Simulation summary

| Compound | System | Theory | Remark | TS energy shift, covered minus clean surface, gas-referenced [eV] |
|---|---|---|---|---|
| surface reaction CH3OH_ads → CH2OH_ads + H_ads on Ru(0001) with 2.0 × 10¹⁴ cm⁻² of preadsorbed CH2CHCHCH2 | 1.02 nm² cell | optB88-vdW//rev-vdW-DF2 | the same calculation in rev-vdW-DF2 missed its lab check on clean surfaces' barriers; it binds differently on the clean surface | 0.16 |
| the reaction O2* → 2 O* on Ir(111) precovered with 1.9 hfac per nm² | 1.61 nm² cell, hfac: hexafluoroacetylacetonate | r2SCAN+rVV10//rev-vdW-DF2 | the same calculation in rev-vdW-DF2 missed its lab check on clean surfaces' barriers; the clean surface's cell may differ in width | 0.04 |
| surface reaction MoO2Br2_ads → MoO2Br_ads + Br_ads on Mo(110) with 10.7 × 10¹⁴ cm⁻² of preadsorbed CO | 1.12 nm² cell | RPBE//rev-vdW-DF2 | the saddle has no imaginary mode on a rigid slab | 5.84 |
| HCOOH(ads) → HCO(ads) + OH(ads) on F-covered Rh(111), initial F coverage 9.9 atoms nm⁻² | 1.01 nm² cell | r2SCAN+rVV10//rev-vdW-DF2 | the same calculation in rev-vdW-DF2 missed its lab check on clean surfaces' barriers; the layer rearranges into a higher form than its reference, and a lower one may exist; the slab's lower magnetic state isn't used; the clean surface's value is doubtful | 0.75 |